crystal; symmetry; case; method; remark; substitution energy [eV]
rhombohedral perovskite lanthanum gallate; -; point defect Ag_Ga, 1 in 8; MS-PBEl; doubtful: it includes the strain energy of another functional's geometry; 5.7
Heusler MnCo2Si; Fm-3m; W substituting for Mn, 1 in 8; SevenNet-0 (machine-learned potential); -; 1.2
Ga₂CuNiIr₄; P4/mmm, #123; point defect Fe_Ni, 1 in 4; PET-OMat-S (machine-learned potential); -; -0.4
BaH₂O₇Br₂; C2/c, #15; point defect Se_O (site 4 of 4), 1 in 14; PBEsol; doubtful: this method may have relaxed the cell to another structure than the given one; 2.4
Ni3C; R-3c; Br substituting for C, 1 in 8; r2SCAN; -; 3.8
MoSeTe; Imm2; Bi substituting for Se (site 2 of 2), 1 in 8; rVV10; -; 2.0
V₁₀Si₆C; P3̄1m, #162; point defect Nb_V (site 3 of 3), 1 in 20; r2SCAN; -; -0.2
WHfSi; Pnma, #62; point defect Ni_W, 1 in 8; LDA; doubtful: it includes the strain energy of another functional's geometry; 0.2
TiMnGa4; P4/mmm; Nb substituting for Ti, 1 in 4; vdW-DF-C09; doubtful: it includes the strain energy of another functional's geometry; 0.8
SrMg5Y4; P4/mmm; Hf substituting for Y (next to 8 Mg and 6 Y), 1 in 16; HSE06; -; 1.1
Al₄CoIr₂La; R3̄m, #166; point defect Rh_Ir, 1 in 8; r2SCAN; -; 0.0
ZnZrHfMg; P4mm, #99; point defect W_Hf, 1 in 8; optB88-vdW; doubtful: it includes the strain energy of another functional's geometry; 1.1